Calculated properties

Q: What does WC give for a (100)-oriented surface of CdZn₄O₅ (cadmium zinc oxide) [I4̄, tetragonal] (film thickness 11.0 Å) (remark: doubtful: it includes the strain energy of another functional's geometry)?
A: The surface energy per unit area is 1.6 J m-2.

Task: estimate the MS1 result for the point defect I_{Te} (next to 6 Pb) in Pb₃SnSe₂Te₂ [R3m, rhombohedral] (1 out of 8).
Answer: calculated widest band gap in the vicinity of the Fermi level 0.341 eV and calculated energy of the lowest unoccupied state relative to the highest occupied state 0.000 eV

Task: estimate the SevenNet-0 (machine-learned potential) result for a (010)-oriented surface of Mg₂Pt₃Al intermetallic [Cmmm, orthorhombic] (film thickness 6.2 Å).
Answer: surface energy per unit area 1.4 J m-2

Task: estimate the vdW-DF-cx result for a neutral Mg vacancy (site 4 of 5) in Mg12RhIn3 [P4/mmm] (32-atom cell).
Answer: DOS near E_F (about ±0.4 eV) 0.436 states/eV per atom

Q: What does DFT-r2SCAN give for Ba₂Pd₆AlAs (barium palladium aluminum arsenide) [R3̄m, rhombohedral]?
A: The DOS near E_F (about ±0.4 eV) is 0.355 states/eV per atom.

Task: estimate the LAK result for KIrTeSe [C2/m] (remark: doubtful: it includes the strain energy of another functional's geometry).
Answer: energy of mixing ΔE_mix (reference states: KIrTe₂ and KIrSe₂, both in space group R3̄m) 31.89 meV atom⁻¹

Task: estimate the HISS result for the (101) surface of PdAuIn4 [P4/mmm] (3.7 Å film) (remark: doubtful: it includes the strain energy of another functional's geometry).
Answer: surface energy per unit area 0.7 J m-2

Q: What does DFT (LDA) give for YU₃Bi₄ intermetallic [Pm3̄m, cubic]?
A: The calculated band gap E_g is 0.0 eV.

Task: estimate the DFT-HSE06 result for the neutral point defect V_{Ge} (site 1 of 7) in Ge₇S₂Te₅ [Cm, monoclinic] (56-atom simulation cell).
Answer: calculated widest band gap in the vicinity of the Fermi level 0.652 eV and calculated energy of the lowest unoccupied state relative to the highest occupied state 0.000 eV

Q: What does DD-RSH-CAM give for the point defect Sn_{Pb} (site 4 of 4) in Pb₈S₇Se [Cmmm, orthorhombic] (dopant: Sn, 6.25%)?
A: The calculated widest band gap in the vicinity of the Fermi level is 0.441 eV and the calculated energy of the lowest unoccupied state relative to the highest occupied state is 0.441 eV.

Q: What does DFT-r2SCAN give for RuGa [P4/mmm] (under -1.5% of biaxial strain in the (001) plane)?
A: The DOS near E_F (about ±0.4 eV) is 0.771 states/eV per atom.

Task: estimate the optPBE-vdW result for Mo2Ru3Ni [P-6m2].
Answer: total magnetic moment per atom 0.0 μB per atom

In the lab, undoped SnS2 (hexagonal, P-3m1) shows a band gap of 2.3 eV.
Q: What does DFT-HSE06 give for the point defect Se_{Sn} in SnS₂ (tin sulfide) [I4₁/amd, tetragonal] (1 out of 8)?
A: The calculated widest band gap in the vicinity of the Fermi level is 1.661 eV and the calculated energy of the lowest unoccupied state relative to the highest occupied state is 1.661 eV.

Q: What does DFT-PBEsol give for the (110) surface of Ag4CuAl3 [P2/m] (7.4 Å film) (remark: doubtful: the cells may differ in a second way, such as a distortion that only some of them made, so their differences needn't come from the stated change)?
A: The surface energy per unit area is 0.9 J m-2.

Task: estimate the DFT-PBEsol result for a (001)-oriented surface of InAlSe₂ (indium aluminum selenide) [C2/c, monoclinic] (film thickness 9.8 Å).
Answer: ionization potential 4.7 eV

Q: What does PBEsol+DMFT give for the (11-20) surface of MnFePdNi [P3m1] (3.8 Å film)?
A: The largest screened d-shell local moment in the paramagnetic phase is 3.987 μB and the largest instantaneous d-shell magnetic moment is 4.065 μB.